1. rhombohedral Mg2GaSbO6 [R3], temperature: 300: r2SCAN lattice thermal conductivity in its best direction at 300 K by the Boltzmann equation in r2SCAN 11.30 W/(m K), mean lattice thermal conductivity with one isotope of each element at 300 K by the Boltzmann equation in r2SCAN 11.07 W/(m K), share of the heat-carrying phonons' scattering that is by four-phonon collisions at 300 K by the Boltzmann equation in r2SCAN 3.3 %, free path beyond which half of the heat is carried at 300 K by the Boltzmann equation in r2SCAN 65.9 nm, lattice thermal conductivity along a at 300 K by the Boltzmann equation in r2SCAN 11.30 W/(m K), lattice thermal conductivity along b at 300 K by the Boltzmann equation in r2SCAN 11.30 W/(m K)
2. hexagonal BaZnOSe [P63mc]: r2SCAN lattice thermal conductivity in its best direction at 300 K by the Boltzmann equation in r2SCAN 3.83 W/(m K), rise in the lattice thermal conductivity in r2SCAN at 300 K with one isotope of each element 1.2 %
3. tetragonal Ca3Ga2Sn2SiO12 [I41/acd]: r2SCAN lattice thermal conductivity in its best direction at 300 K by the Boltzmann equation in r2SCAN 7.19 W/(m K)
4. MgSnAsP [Cc], temperature: 300: r2SCAN lattice thermal conductivity in its best direction at 300 K by the Boltzmann equation in r2SCAN 15.80 W/(m K), mean lattice thermal conductivity with one isotope of each element at 300 K by the Boltzmann equation in r2SCAN 14.23 W/(m K), share of the heat-carrying phonons' scattering that is by four-phonon collisions at 300 K by the Boltzmann equation in r2SCAN 8.3 %, free path beyond which half of the heat is carried at 300 K by the Boltzmann equation in r2SCAN 217.4 nm, lattice thermal conductivity along a at 300 K by the Boltzmann equation in r2SCAN 13.05 W/(m K), lattice thermal conductivity along b at 300 K by the Boltzmann equation in r2SCAN 12.55 W/(m K)
5. orthorhombic InAsSe [Pnma]: r2SCAN+rVV10 lattice thermal conductivity in its best direction at 300 K by the Boltzmann equation in r2SCAN 10.88 W/(m K)
6. tetragonal Ba4Bi2O [I4mm]: r2SCAN lattice thermal conductivity in its best direction at 300 K by the Boltzmann equation in r2SCAN 1.47 W/(m K)
7. orthorhombic Ag2ZnIn2S5 [C2221], temperature: 300: r2SCAN lattice thermal conductivity in its best direction at 300 K by the Boltzmann equation in r2SCAN 1.10 W/(m K), mean lattice thermal conductivity with one isotope of each element at 300 K by the Boltzmann equation in r2SCAN 1.03 W/(m K), share of the heat-carrying phonons' scattering that is by four-phonon collisions at 300 K by the Boltzmann equation in r2SCAN 31.0 %, free path beyond which half of the heat is carried at 300 K by the Boltzmann equation in r2SCAN 33.0 nm, lattice thermal conductivity along a at 300 K by the Boltzmann equation in r2SCAN 1.05 W/(m K), lattice thermal conductivity along b at 300 K by the Boltzmann equation in r2SCAN 0.93 W/(m K)
8. monoclinic Sr3MoN4 [C2/c]: r2SCAN lattice thermal conductivity in its best direction at 300 K by the Boltzmann equation in r2SCAN 2.09 W/(m K)
9. orthorhombic Th2Se5 [Pbcn]: r2SCAN+rVV10 lattice thermal conductivity in its best direction at 300 K by the Boltzmann equation in r2SCAN 1.71 W/(m K)
10. NaGaO2 [Pna21]: r2SCAN lattice thermal conductivity in its best direction at 300 K by the Boltzmann equation in r2SCAN 10.52 W/(m K)
11. trigonal ZrSe2 [P-3m1]: r2SCAN+rVV10 lattice thermal conductivity in its best direction at 300 K by the Boltzmann equation in r2SCAN 10.99 W/(m K)
12. chalcopyrite CdSnP2: r2SCAN lattice thermal conductivity in its best direction at 300 K by the Boltzmann equation in r2SCAN 17.71 W/(m K), rise in the lattice thermal conductivity in r2SCAN at 300 K with one isotope of each element 4.4 %
13. tetragonal ordered BeTe0.75Se0.25 [P-4m2]: r2SCAN lattice thermal conductivity in its best direction at 300 K by the Boltzmann equation in r2SCAN 44.35 W/(m K)
14. ZnBeGe2N4 [Pc], temperature: 300: r2SCAN lattice thermal conductivity in its best direction at 300 K by the Boltzmann equation in r2SCAN 45.23 W/(m K), mean lattice thermal conductivity with one isotope of each element at 300 K by the Boltzmann equation in r2SCAN 47.88 W/(m K), share of the heat-carrying phonons' scattering that is by four-phonon collisions at 300 K by the Boltzmann equation in r2SCAN 2.2 %, free path beyond which half of the heat is carried at 300 K by the Boltzmann equation in r2SCAN 231.1 nm, lattice thermal conductivity along a at 300 K by the Boltzmann equation in r2SCAN 40.41 W/(m K), lattice thermal conductivity along b at 300 K by the Boltzmann equation in r2SCAN 43.50 W/(m K)
15. Mg3SeS2 [P-3m1], temperature: 300: r2SCAN lattice thermal conductivity in its best direction at 300 K by the Boltzmann equation in r2SCAN 6.02 W/(m K), mean lattice thermal conductivity with one isotope of each element at 300 K by the Boltzmann equation in r2SCAN 5.89 W/(m K), share of the heat-carrying phonons' scattering that is by four-phonon collisions at 300 K by the Boltzmann equation in r2SCAN 12.0 %, free path beyond which half of the heat is carried at 300 K by the Boltzmann equation in r2SCAN 14.2 nm, lattice thermal conductivity along a at 300 K by the Boltzmann equation in r2SCAN 6.02 W/(m K), lattice thermal conductivity along b at 300 K by the Boltzmann equation in r2SCAN 6.02 W/(m K)
16. monoclinic ZrSnO4 [P2/c], temperature: 300, grain: 20: r2SCAN lattice thermal conductivity in its best direction at 300 K by the Boltzmann equation in r2SCAN 14.24 W/(m K), mean lattice thermal conductivity with one isotope of each element at 300 K by the Boltzmann equation in r2SCAN 12.72 W/(m K), share of the heat-carrying phonons' scattering that is by four-phonon collisions at 300 K by the Boltzmann equation in r2SCAN 3.0 %, free path beyond which half of the heat is carried at 300 K by the Boltzmann equation in r2SCAN 49.3 nm, lattice thermal conductivity along a at 300 K by the Boltzmann equation in r2SCAN 14.13 W/(m K), lattice thermal conductivity along b at 300 K by the Boltzmann equation in r2SCAN 10.31 W/(m K)
17. orthorhombic ZnSnN2 [Pna21]: r2SCAN lattice thermal conductivity in its best direction at 300 K by the Boltzmann equation in r2SCAN 46.81 W/(m K), mean lattice thermal conductivity with one isotope of each element at 300 K by the Boltzmann equation in r2SCAN 52.86 W/(m K), share of the heat-carrying phonons' scattering that is by four-phonon collisions at 300 K by the Boltzmann equation in r2SCAN 5.8 %, free path beyond which half of the heat is carried at 300 K by the Boltzmann equation in r2SCAN 266.7 nm, lattice thermal conductivity along a at 300 K by the Boltzmann equation in r2SCAN 45.13 W/(m K), lattice thermal conductivity along b at 300 K by the Boltzmann equation in r2SCAN 44.19 W/(m K)
18. tetragonal ordered Al2CSe0.5S0.5 [I-4]: r2SCAN lattice thermal conductivity in its best direction at 300 K by the Boltzmann equation in r2SCAN 34.96 W/(m K), rise in the lattice thermal conductivity in r2SCAN at 300 K with one isotope of each element 7.5 %
19. Ca2NdNbO6 [Pc]: r2SCAN lattice thermal conductivity in its best direction at 300 K by the Boltzmann equation in r2SCAN 1.69 W/(m K)
20. BaSiN2 [Cmce]: r2SCAN lattice thermal conductivity in its best direction at 300 K by the Boltzmann equation in r2SCAN 9.96 W/(m K)
21. trigonal GaGeO3 [P-31m]: r2SCAN lattice thermal conductivity in its best direction at 300 K by the Boltzmann equation in r2SCAN 30.02 W/(m K)
22. monoclinic CsGaSe3 [P21/c]: r2SCAN+rVV10 lattice thermal conductivity in its best direction at 300 K by the Boltzmann equation in r2SCAN 0.47 W/(m K)
23. Mg2CdTe3 [Imm2], temperature: 300: r2SCAN+rVV10 lattice thermal conductivity in its best direction at 300 K by the Boltzmann equation in r2SCAN 6.13 W/(m K), mean lattice thermal conductivity with one isotope of each element at 300 K by the Boltzmann equation in r2SCAN 5.51 W/(m K), share of the heat-carrying phonons' scattering that is by four-phonon collisions at 300 K by the Boltzmann equation in r2SCAN 19.0 %, free path beyond which half of the heat is carried at 300 K by the Boltzmann equation in r2SCAN 143.9 nm, lattice thermal conductivity along a at 300 K by the Boltzmann equation in r2SCAN 6.13 W/(m K), lattice thermal conductivity along b at 300 K by the Boltzmann equation in r2SCAN 5.00 W/(m K)
24. chalcopyrite AgInTe2: r2SCAN+rVV10 lattice thermal conductivity in its best direction at 300 K by the Boltzmann equation in r2SCAN 1.67 W/(m K)
25. monoclinic YScSiO5 [C2/c], temperature: 300: r2SCAN lattice thermal conductivity in its best direction at 300 K by the Boltzmann equation in r2SCAN 4.48 W/(m K), mean lattice thermal conductivity with one isotope of each element at 300 K by the Boltzmann equation in r2SCAN 4.33 W/(m K), share of the heat-carrying phonons' scattering that is by four-phonon collisions at 300 K by the Boltzmann equation in r2SCAN 6.3 %, free path beyond which half of the heat is carried at 300 K by the Boltzmann equation in r2SCAN 36.2 nm, lattice thermal conductivity along a at 300 K by the Boltzmann equation in r2SCAN 4.47 W/(m K), lattice thermal conductivity along b at 300 K by the Boltzmann equation in r2SCAN 4.36 W/(m K)
26. stannite-type Ag2ZnGeS4: r2SCAN+rVV10 lattice thermal conductivity in its best direction at 300 K by the Boltzmann equation in r2SCAN 1.31 W/(m K)
27. spinel Lu2MgSe4: r2SCAN+rVV10 lattice thermal conductivity in its best direction at 300 K by the Boltzmann equation in r2SCAN 5.60 W/(m K)
28. orthorhombic Cu2ZnSiTe2S2 [Fmm2]: r2SCAN lattice thermal conductivity in its best direction at 300 K by the Boltzmann equation in r2SCAN 5.58 W/(m K)
29. ZnZrNb2O8 [C2/c], temperature: 300: r2SCAN lattice thermal conductivity in its best direction at 300 K by the Boltzmann equation in r2SCAN 3.24 W/(m K), mean lattice thermal conductivity with one isotope of each element at 300 K by the Boltzmann equation in r2SCAN 2.51 W/(m K), share of the heat-carrying phonons' scattering that is by four-phonon collisions at 300 K by the Boltzmann equation in r2SCAN 9.0 %, free path beyond which half of the heat is carried at 300 K by the Boltzmann equation in r2SCAN 4.2 nm, lattice thermal conductivity along a at 300 K by the Boltzmann equation in r2SCAN 2.70 W/(m K), lattice thermal conductivity along b at 300 K by the Boltzmann equation in r2SCAN 1.63 W/(m K)
30. orthorhombic LiTlPbO4 [Imma]: r2SCAN lattice thermal conductivity in its best direction at 300 K by the Boltzmann equation in r2SCAN 3.70 W/(m K)
31. trigonal CaBi2O6 [P-31m]: r2SCAN lattice thermal conductivity in its best direction at 300 K by the Boltzmann equation in r2SCAN 8.25 W/(m K)
32. orthorhombic MgSiN2 [Pna21], temperature: 300: r2SCAN lattice thermal conductivity in its best direction at 300 K by the Boltzmann equation in r2SCAN 61.32 W/(m K), mean lattice thermal conductivity with one isotope of each element at 300 K by the Boltzmann equation in r2SCAN 60.76 W/(m K), share of the heat-carrying phonons' scattering that is by four-phonon collisions at 300 K by the Boltzmann equation in r2SCAN 2.0 %, free path beyond which half of the heat is carried at 300 K by the Boltzmann equation in r2SCAN 212.8 nm, lattice thermal conductivity along a at 300 K by the Boltzmann equation in r2SCAN 54.13 W/(m K), lattice thermal conductivity along b at 300 K by the Boltzmann equation in r2SCAN 61.32 W/(m K); vs experiment: thermal conductivity 23 W/(m K) (ceramic, 300 K)